Computed values

With DD-PBE0 on HSE06 geometries, we obtain for a nearest-neighbor V_C–B_C pair in 3C-silicon carbide in F-43m (3C polytype, charge 0, spin 1/2, about Cs symmetry, nucleus: B with 4 Si at 1.92 to 1.97 Å, part of the defect, 4.62 Å from the atom with the most spin) a ¹¹B Fermi contact term A_iso of -1.79 MHz, a dipolar hyperfine coupling T of ¹¹B (A∥ = a_iso + 2T) of 0.75 MHz, a ¹¹B nuclear quadrupole coupling eQV_zz/h of 0.81 MHz and an atomic spin population (Voronoi partitioning) of 0.003 electrons.
With PBEsol on HSE06 geometries, we obtain for a nearest-neighbor V_B–C_B pair in hexagonal boron nitride (at the measured lattice, charge 0, spin 1, about Cs symmetry, nucleus: B with 3 N at 1.40 to 1.45 Å, 1.4 Å from the atom with the most spin) (remark: not fully relaxed) a ¹¹B Fermi contact term A_iso of -2.92 MHz, a dipolar hyperfine coupling T of ¹¹B (A∥ = a_iso + 2T) of 3.18 MHz, a ¹¹B nuclear quadrupole coupling eQV_zz/h of 3.23 MHz and an atomic spin population (Voronoi partitioning) of 0.010 electrons.